Simulation summary

- a-InGaZnO (In:Ga:Zn = 1:1:4), Zn atom (bonded to 4 O; 3.49 Å from the defect) at an O vacancy holding one H (charge -1; as H on metal; the missing O was bonded to 1 In and 3 Zn; nearest metals Ga at 1.5 Å, In at 1.8 Å, Zn at 2.5 Å, Zn at 2.6 Å and Zn at 3.3 Å): HSE06 on r²SCAN geometries (remark: such values missed their lab check; a learned potential made the glass; metals trap two of the electrons, and in HSE06 such forms are almost never as stable as charge +1) ⁶⁷Zn NMR quadrupolar coupling parameter C_Q 14.1 MHz
- La-doped polar orthorhombic ZrO2 (Pca2₁) with La on 6.25% of cation sites and charge-compensating vacancies on 1.56% of O sites, (111) film at -2% biaxial strain, one quasi-random Zr30La2O63 cell: r²SCAN+rVV10 crystallographic density 6.144 g/cm^3, effective infrared-active mode frequency 294 1/cm
- baddeleyite (zirconium oxide), complex of an oxygen self-interstitial and an oxygen self-interstitial, charge +1, spin 1/2, about C1 symmetry, nucleus: Zr with 8 O at 2.10 to 2.28 Å, 2.22 Å from the atom with the most spin: r²SCAN on HSE06 geometries (remark: the isotropic part lacks core polarization; in a test radical the isotropic part was over 25% off the all-electron value) Zr-91 spin-dipolar hyperfine constant A_dip (A∥ = A_iso + 2A_dip) -0.32 MHz
- splitting of surface-bound Ta(CH3OH)(NH) into surface-bound Ta(NH) and CH3OH on the nitrogen-terminated (10-11) face of the epsilon phase of TaN: RPBE//rev-vdW-DF2 (remark: this method puts whole depositions too far uphill) energy of reaction with all species adsorbed separately -0.11 eV
- amorphous oxide of Ga and Zn in the atomic ratio 1:1, Ga atom (bonded to 4 O at 1.80 to 1.93 Å), defect-free, quenched sample 2: HSE06 on r²SCAN geometries (remark: such values missed their lab check; a learned potential made the glass) nuclear quadrupole coupling constant C_Q of ⁷¹Ga 19.8 MHz
- gas-phase DEA reaction e⁻ + TeCl → Te⁻ + Cl: ωB97M-V//ωB97X-D3(BJ) (remark: not checked against measurements) 0 K thermochemical threshold energy 0.75 eV
- amorphous oxide of In and Zn in the atomic ratio 1:3, O atom (bonded to 1 In and 3 Zn; 2.87 Å from the defect) at interstitial H (charge +1; as a hydroxyl; nearest metals Zn at 2.4 Å, Zn at 2.4 Å, Zn at 2.4 Å, In at 2.5 Å and In at 2.7 Å): HSE06 on r²SCAN geometries (remark: such values missed their lab check; a learned potential made the glass) ¹⁷O QCC (C_Q) -2.74 MHz
- gaseous Hf(NH3), name: amminehafnium: ωB97M-V//ωB97X-D3(BJ) proportion of Hf 5d character in the vertically ionised molecular orbital 91 %, proportion of the orbital losing an electron on vertical ionization that is not described by the free atoms' occupied shells 7 %, root-mean-square (RMS) radius of the orbital from which the electron is removed in vertical ionization 1.5 Å
- clean Si(001)-2×1, strained by +3.0% in its plane, reaction GeH4(g) → GeH3* + H* (dissociative adsorption) at the two atoms of one dimer (bare Si and bare Si), 2.51 nm² cell: r²SCAN+rVV10 formed Ge-Si bond length in the final state (FS) 2.39 Å, formed H-Si bond length in the final state (FS) 1.49 Å
- polar orthorhombic (Pca21) Hf0.5Zr0.5O2 with La on 3.12% of the cation sites, Y on 3.12% of the cation sites and compensating vacancies on 1.56% of the O sites, stress-free, one quasi-random Hf15Zr15LaYO63 cell, single domain, axis 1 the long one and 3 along the polarization as counted from fluorite: hybrid DFT (HSE06) (remark: not checked against measurements) elastic stiffness constant C44 89 GPa, elastic stiffness constant C55 78 GPa, elastic stiffness constant C66 114 GPa
- gaseous SbH2(vinyl), name: dihydrido(vinyl)antimony: binary-encounter-Bethe (BEB) theory on Hartree-Fock orbitals with an ωB97M-V threshold (remark: not checked against measurements) total electron-impact ionization cross section Q_ion(10 eV) 0.178 Å², total electron-impact ionization cross section Q_ion(12 eV) 0.912 Å², total electron-impact ionization cross section Q_ion(15 eV) 2.48 Å², total electron-impact ionization cross section Q_ion(20 eV) 4.88 Å², total electron-impact ionization cross section Q_ion(30 eV) 8.05 Å², total electron-impact ionization cross section Q_ion(50 eV) 10.1 Å²
- wurtzite Al0.67Sc0.33N with Ca on 8.33% of the cation sites and Hf on 8.33% of the cation sites, stress-free, one quasi-random Al24Sc16Hf4Ca4N48 cell: r²SCAN+rVV10 effective number of nearest neighbors of Ca 4.1, mean bond length of calcium atoms 2.283 Å, effective number of nearest neighbors of N 3.6, mean bond length of nitrogen atoms 1.982 Å
- ZrO2 in the polar orthorhombic Pca2₁ phase with Al on 12.5% of the cation sublattice, layered by filling adjacent cation planes ⊥ b in turn, and charge-compensating vacancies on 3.12% of O sites, stress-free, Zr28Al4O62 cell, single domain, axis 1 the long one and 3 along the polarization as counted from fluorite: DFT (r2SCAN) (remark: not checked against measurements; the polar phase is strongly distorted) elastic stiffness constant C11 277 GPa, elastic stiffness constant C22 387 GPa, elastic stiffness constant C33 394 GPa, elastic stiffness constant C23 127 GPa, elastic stiffness constant C13 92 GPa, elastic stiffness constant C12 106 GPa
- gas-phase dissociative electron attachment e⁻ + In(tBu)3 → In(tBu)2⁻ + tBu: B2GP-PLYP-D3(BJ)//ωB97X-D3(BJ) (remark: not checked against measurements) 0 K thermochemical threshold energy 0.68 eV
- isolated neutral Fe–La diatomic system, lowest electronic state found, relative to the separate atoms: scalar-relativistic MP2 (remark: not checked against measurements; far from CCSD(T), as second order isn't enough) interatomic potential at 1.3 Å 23.72 eV, interatomic potential at 1.4 Å 10.62 eV
- cubic copper (Cu) (space group Fm-3m), cleavage along a (111) plane doped with Si at Cu sites, 4.52 Si per nm² or 1 per 4 primitive cells of the plane, neutral cell, cut between atomic planes 2.06 Å apart: DFT (r2SCAN) (remark: this method missed its lab check) change in relaxed work of separation per Si atom (bulk-to-surface segregation energy, negative if embrittling) -0.48 eV, relative change in relaxed cleavage energy compared with the pristine crystal -11.1 %
- amorphous In-Ga-Zn oxide (In:Ga:Zn = 1:4:1), O vacancy holding one H (charge 0; as H on metal; the missing O was bonded to 2 Ga and 1 Zn; nearest metals Ga at 1.7 Å, Ga at 2.0 Å, Zn at 2.2 Å, Ga at 3.3 Å and Ga at 3.3 Å): hybrid DFT (HSE06) (remark: not checked against measurements; a learned potential made the glass; it may ionize in a larger cell) E_q − ½(E_(q−1) + E_(q+1)) (> 0: charge state q never stable) 0.86 eV
- cluster of 4 Ag atoms on TiN(111) where the next N layer is replaced in full by F, unreacted with the surface: r²SCAN+rVV10 (remark: this method missed its lab check; a larger cell may hold a lower, longer shape; an idealized termination; the flat form isn't level) energy of the heaped or upright form less the flat-lying form 0.00 eV
- decomposition of surface-bound CH3CHCHC to surface-bound CH3CCHC and hydrogen adatom on Rh(111): rev-vdW-DF2 C-H bond length in the transition state (breaking bond) 1.55 Å, magnitude of the imaginary frequency at the transition state in the rigid-slab approximation 788 1/cm, q_ads(TS), net Bader charge -0.36 e, zero-point energy correction to the forward activation energy -0.14 eV
- MgCl2(10-14), ligand transfer Cl* + HCOOH → HCOO* + HCl, which hands HCOO to a top Mg atom (originally bonded to 5 Cl), 1.56 nm² cell: transition-state theory on RPBE//r²SCAN+rVV10 (remark: r2SCAN+rVV10 missed its lab check on barriers; a lower path may exist; the products lie above the transition state) log10 of the rate per vacant site in s⁻¹ for barrier crossing from the gas phase, 1 Torr and 150 °C -3.2, log10 of the rate per vacant site in s⁻¹ for barrier crossing from the gas phase, 1 Torr and 250 °C -2.4, log10 of the rate per vacant site in s⁻¹ for barrier crossing from the gas phase, 1 Torr and 350 °C -1.8, log10(k/s⁻¹) from the adsorbed state at 150 °C 3.1, log10(k/s⁻¹) from the adsorbed state at 250 °C 4.9, log10(k/s⁻¹) from the adsorbed state at 350 °C 6.2
- bare Ru(0001), RuO4 adsorbed on a full inhibitor layer of benzaldehyde (bound by benzaldehyde → C7H5O* + ½ H2; 2.5 per nm²), less one molecule per cell,, 1.57 nm² cell, gas at 10 Pa: transition-state theory on r²SCAN+rVV10 (remark: not checked against measurements; the adsorbed precursor has a lower state, perhaps behind a barrier; with estimated vibrations) lg θ_eq for molecular adsorption at 250 °C, with no reactions considered 0.0
- a-InGaZnO (In:Ga:Zn = 3:1:2), In atom (bonded to 5 O; to 6 O without the defect; 2.42 Å from the defect) at an O vacancy (charge +2; the missing O was bonded to 3 In and 1 Zn; nearest metals Zn at 1.9 Å, In at 2.3 Å, In at 2.4 Å, In at 2.6 Å and In at 3.4 Å): DFT (r2SCAN) (remark: not checked against measurements; a learned potential made the glass; includes a lasting rearrangement of the glass; without the cell's charged background, about 0.2 eV higher per unit of positive charge; with the core hole its sign may differ) initial-state chemical shift of the In 1s binding energy from its mean in the defect-free film 0.21 eV, initial-state chemical shift of the In 1s XPS binding energy from the same atom's defect-free value 0.47 eV
- gas-phase dissociative electron attachment e⁻ + Se(OEt) → Se + OEt⁻: PBE0-D3(BJ)//ωB97X-D3(BJ) (remark: not checked against measurements) 0 K thermochemical threshold energy 0.86 eV
- gaseous SnH3(OSiMe3), name: trihydrido(trimethylsiloxo)tin: ωB97X-D3(BJ) zero-point vibrational energy (ZPVE) 3.720 eV